Computed values

Formula & Symmetry & Method & Root mean square Fermi velocity [10⁵ m/s] & Plasma energy along the a direction [eV] & Plasma energy along the b direction [eV] & ħω_p,c [eV] \\
\hline
monoclinic BaAcN$_{4}$ & C2/m, no. 12 & r²SCAN & 3.92 & 3.17 & 2.03 & 2.30 \\
trigonal Ni$_{3}$Zn$_{2}$Ga & P$\bar{3}$m1, no. 164 & r²SCAN & 5.88 & 6.55 & 6.55 & 6.37 \\